ZrTi2S2Se4 in C2/m by r2SCAN+rVV10 → average of the 6 shortest interatomic distances from the Ti site 2.501 Å
TiCrRu5Ir in Amm2 by PET-OMat-S (machine-learned potential) → V/N 13.9 Å³ per atom
Na6H4IBr in C2/m by hybrid DFT (HSE06) → calculated Eg^dir 3.670 eV, reciprocal of the direction-averaged inverse hole effective mass 0.671 m0, Voigt–Reuss–Hill shear modulus 8.31 GPa, Hill Young's modulus EH 21.63 GPa, Hill-averaged Poisson ratio 0.302, polycrystalline longitudinal sound velocity 3.488 km s⁻¹
Na4OBrI in I4mm by DFT (PBEsol) → C33 40.51 GPa, C44 8.93 GPa, Hill-averaged Poisson ratio 0.271, polycrystalline longitudinal sound velocity 3.561 km s⁻¹, S-wave velocity of the polycrystalline material 1.997 km s⁻¹, Debye temperature from elastic constants 233.1 K
Cu2ZnGa2Se5 in Cm by AM05 (remark: doubtful: it includes the strain energy of another functional's geometry) → E_form -0.43 eV/atom
La2Y2PSbBi2 in P2/m, (100) biaxial strain, ε = +1.2% by PET-MAD-S 1.6 (machine-learned potential) → lowest optical phonon frequency at Γ (imaginary shown as negative) 52.61 cm⁻¹
NbMnPt2 in I4/mmm by DFT (PBEsol) (remark: not the ground state) → V/N 14.7 Å³ per atom
CsCl-type rhodium aluminide, (111) biaxial strain, ε = -1% by AM05+SOC → calculated bandgap energy 0.00 eV
AgNiP in I4/mmm by DFT (PBEsol) (remark: without LO-TO splitting) → highest optical phonon frequency at Γ 356 cm⁻¹
HgPbSn2S3Se in Pm by WC → calculated bandgap energy 0.00 eV
Ba2Lu2O5 in P4/mmm, (001) biaxial strain, ε = -1.5% by r2SCAN+D4 → strain-induced change in total energy 5.993 meV atom⁻¹, average in-plane stress (tensile positive) -3.772 GPa
RhPt5 in C2/m by SevenNet-0 (machine-learned potential) → V/N 15.5 Å³ per atom
C2ClNO in P-1 by vdW-DF-cx → V/N 16.0 Å³ per atom
Hg3Zn2Se2Te3 in Imm2 by SevenNet-0 (machine-learned potential) → Voigt–Reuss–Hill shear modulus 11.43 GPa, Hill Young's modulus EH 31.35 GPa, Hill-averaged Poisson ratio 0.371, polycrystalline longitudinal sound velocity 2.862 km s⁻¹, S-wave velocity of the polycrystalline material 1.297 km s⁻¹, Debye temperature from elastic constants 138.4 K
Ag5Li in Pmmm, on the lattice of Ag5Cu by GAM → calculated bandgap energy 0.00 eV
KB3S5 in P1, +1.2% uniaxial strain parallel to [010] by DFT (PBEsol) (remark: without LO-TO splitting) → highest optical phonon frequency at Γ 957 cm⁻¹
NiIn2 in P4/mmm by DFT (PBEsol) → lowest optical phonon frequency at Γ (imaginary shown as negative) 77.84 cm⁻¹
HgBeZn2S2Se2 in P2 by PBEsol+D3(BJ) → CBM effective mass 0.12 m0
HfVSi2O7 in C2 by hybrid DFT (HSE06) → V/N 11.7 Å³ per atom
BaCuAs2 in R-3m by optB88-vdW → E_form -0.41 eV/atom
K2TlInCl8 in I-4 by DFT (LDA) → calculated Eg^dir 2.330 eV
AgZnVS3O in P1 by DFT (PBEsol) → V/N 20.9 Å³ per atom
TiMo2RuN2 in Imm2 by SevenNet-0 (machine-learned potential) → E_form -0.51 eV/atom
InGa2AlAsSb3 in Cm by TASK → CBM effective mass 0.06 m0